r2SCAN with HSE06 band edges gives the point defect B_Se in Zn4SeS3 (P-43m) (an ordered alloy) (remark: a charge may not be stable) a zero-phonon line for electron capture in charge state 0 of 1.84 eV, a lattice reorganization energy λ (e⁻ capture, initial q = 0) of 1.21 eV, an average phonon energy for electron capture in charge state 0 of 19 meV, a lower bound on the HR factor for electron capture at charge 0 of 62.2, a classical ΔE_b for nonradiative electron capture at charge 0 of 0.08 eV and a PL FWHM (300 K, electron capture, initial charge 0) of 0.60 eV.
RPBE//r2SCAN+rVV10 gives the reaction Si2H6(g) → SiH3* + SiH3* (dissociative adsorption; SiH3 goes to the Ga atom and SiH3 to the As atom) at two bonded surface atoms (bare Ga and bare As) on clean GaAs(110) surface (1.35 nm² cell) (remark: r2SCAN+rVV10 missed its lab check on barriers) an activation barrier from the adsorbed state of 1.38 eV, a ΔE_TS with reactants at infinite separation as reference of 1.57 eV, a reverse activation energy of 1.63 eV and an overall reaction barrier, maximum energy rise from any state to a subsequent state of 1.57 eV.
TASK on r2SCAN geometries gives cubic BN (F-43m) with Sn on 3.12% of the B sites (2.7×10²¹ cm⁻³) (periodic array of neutral dopants, at the undoped r2SCAN lattice, no spin-orbit coupling) (remark: the same calculation in HSE06 missed its lab check) a height of the Fermi level above the valence band top of 5.934 eV, an optical (conductivity) effective mass of electrons of 0.465 m0 and an unscreened plasma frequency of 2.81 eV.
PBEsol on HSE06 geometries predicts that the point defect Ru_Zr in baddeleyite (ZrO2) (charge -1, spin 1/2, about C1 symmetry, nucleus: Zr with 7 O at 2.05 to 2.27 Å, 3.17 Å from the atom with the most spin) (remark: hardly checked against measurements for such a metal; the isotropic part is numerically unsure by about 3 MHz; the isotropic part lacks core polarization) has an isotropic hyperfine parameter a for zirconium-91 of -15.7 MHz.
r2SCAN+rVV10 gives cadmium-doped wurtzite ZnS (50% of cation sites) (stress-free, one quasi-random Zn24Cd24S48 cell, uniform polarization reversal through the layered hexagonal structure) (remark: not checked against measurements) a transition-state energy for polarization switching, relative to the initial polar state of 254.9 meV per formula unit, an energy difference between the reversed and initial states at fixed dopant positions of 0.3 meV per formula unit and a ferroelectric polarization P_s along c, half of the total reversal 2P_s of 58.2 μC cm⁻².
r2SCAN+rVV10 gives the reaction TiCl4 → TiCl3* + Cl* (dissociative adsorption) on bare monoclinic WO3(001) (1.08 nm² cell) a net charge of the reacting W atom from Bader analysis of the transition state of 3.13 e, a net charge of the reacting O atom from Bader analysis of the transition state of -1.05 e, a net charge of the reacting Ti atom from Bader analysis of the transition state of 2.11 e and a net charge of the reacting Cl atom from Bader analysis of the transition state of -0.61 e.
rev-vdW-DF2 gives Pd(111) with S at the transition state for inward diffusion (1.7 S atoms/nm², between its most stable site up to 2.15 Å deep and that 2.15 to 4.3 Å deep) (remark: the saddle leads to a state with a displaced host atom) a maximum host-atom displacement Δr_max of 2.17 Å and a strain energy in the host matrix of 3.22 eV.
HSE06 on r2SCAN+rVV10 geometries predicts that a substrate-free HfO2 film 8 cation layers thick, cut parallel to the (112) plane of the tetragonal P42/nmc crystal (indexed on a 3.6 × 3.6 × 5.2 Å cell, with 1 HF taken up on each face per 36 Å² cell) (remark: not checked against measurements; the bare film is only metastable; it may have no barrier to the lower form; only metastable) has an average adsorption energy E_ads per HF molecule, referenced to the clean slab (negative if favourable) of -3.091 eV.